Simulation summary

Formula & Space group & Case & Functional & Remark & Formation energy per atom [eV per atom] & measured \\
\hline
PbCu$_{2}$CaSe$_{4}$ & I$\bar{4}$ & - & PBE+D3 & - & -0.55 & - \\
SnHfSe$_{2}$Te$_{2}$ & - & 2D sheet & MACE-MPA-0 (machine-learned potential) & - & -0.67 & - \\
AgFeZrF7 & Cmcm & - & PBE+U & - & -3.06 & - \\
Zr$_{4}$GeP$_{7}$ & Pm & - & LDA & doubtful: it includes the strain energy of another functional's geometry & -1.07 & - \\
Sn$_{2}$Ru$_{3}$Mn$_{3}$ & P4mm & - & r2SCAN & doubtful: it includes the strain energy of another functional's geometry & 0.09 & - \\
Cr$_{4}$TaC$_{5}$ & R$\bar{3}$m & - & rev-vdW-DF2 & doubtful: it includes the strain energy of another functional's geometry & -0.02 & - \\
PbAlY & Cmcm & - & PBEsol & - & -0.40 & - \\
Cd$_{2}$BaS$_{3}$ & Cmmm & - & PBE & doubtful: it includes the strain energy of another functional's geometry & -0.87 & - \\
ordered Zn$_{0.75}$Cd$_{0.25}$F$_{2}$ & Pm$\bar{3}$m & - & PBE & - & -2.14 & - \\
Fe$_{2}$Rb$_{6}$O$_{5}$ & Cm & - & PBE+U & - & -1.44 & - \\
α-silicon nitride & - & - & revPBE & doubtful: it includes the strain energy of another functional's geometry & -0.85 & formation enthalpy -850.9 kJ/mol (α) \\
SnZrS$_{2}$Se$_{2}$ & P3m1 & - & PBE & doubtful: it includes the strain energy of another functional's geometry & -0.89 & - \\
rock-salt indium phosphide & Fm$\bar{3}$m & - & PBE+rVV10L & - & -0.01 & InP (F-43m): formation enthalpy -22.3 kcal/mol (298 K) \\
AlZr$_{3}$ & P6$_{3}$/mmc & - & MS2 & doubtful: it includes the strain energy of another functional's geometry & -0.29 & - \\
AlGa$_{2}$P$_{3}$ & P3m1 & - & PBEsol & - & -0.46 & - \\
Pt$_{3}$HfSSe$_{7}$ & Pm & - & optB88-vdW & doubtful: it includes the strain energy of another functional's geometry & -0.59 & - \\
NbVSi2 & Cmmm & - & PBE & - & -0.30 & - \\
ZrPN₃ & No. 38 & - & r2SCAN & - & -1.03 & - \\
Al$_{2}$In$_{5}$NAs$_{6}$ & Imm2 & - & SCAN & doubtful: it includes the strain energy of another functional's geometry & -0.28 & - \\
Sn2ZrTiO6 & Amm2 & - & PBE & - & -2.37 & - \\
V$_{4}$Co$_{7}$CuO$_{16}$ & Pmm2 & - & PBE+U & - & -1.76 & - \\
Pt$_{6}$CaSrO$_{8}$ & Pm$\bar{3}$ & - & PBE & - & -1.04 & - \\
Mg$_{3}$Cd$_{3}$SSe$_{5}$ & P3m1 & - & PBE & - & -0.95 & - \\
TiSi$_{3}$C$_{4}$ & R3m & - & PBEsol & - & -0.17 & - \\